YFe3 (R-3m): theory against experiment

Lattice constant a: expt.: 5.133 Å (PuNi3 type) | calculated: HSEsol 5.248 Å; DFT (PBE) 5.089 Å; rev-vdW-DF2 5.032 Å; LAK 5.33 Å; B3LYP 5.297 Å; optB86b-vdW 5.029 Å; hybrid DFT (HSE06) 5.319 Å; vdW-DF3-opt2 5.02 Å; DFT-LDA 4.893 Å; r2SCAN+rVV10 5.164 Å; DFT (PBEsol) 4.981 Å; DFT (r2SCAN) 5.188 Å; rVV10 5.089 Å; r2SCAN+D4 5.172 Å
Lattice constant c: expt.: 24.6 Å (PuNi3 type) | calculated: r2SCAN0 25.09 Å; DFT (PBE) 24.26 Å; HSEsol 24.4 Å; r2SCAN+rVV10 24.28 Å; vdW-DF3-opt2 23.97 Å; rev-vdW-DF2 24.02 Å; r2SCANh 24.51 Å; BLYP 24.55 Å; optB86b-vdW 24 Å; DFT (PBEsol) 23.82 Å; DFT (r2SCAN) 24.36 Å; hybrid DFT (HSE06) 24.85 Å; LAK 25.08 Å; DFT-LDA 23.58 Å
Net moment: expt.: 1.25 μB (saturation moment per atom) | calculated: HSEsol 1.802 μB/atom; DFT (r2SCAN) 1.62 μB/atom; RPBE 1.515 μB/atom; DFT-LDA 1.067 μB/atom; hybrid DFT (HSE06) 1.863 μB/atom; revTPSS 1.353 μB/atom; HSE06+D3 1.805 μB/atom; DFT (PBEsol) 1.211 μB/atom; r2SCAN+rVV10 1.599 μB/atom; DFT (PBE) 1.381 μB/atom; r2SCAN+D4 1.613 μB/atom; r2SCAN+D3 1.605 μB/atom; revPBE+D3 1.298 μB/atom; vdW-DF3-opt2 1.262 μB/atom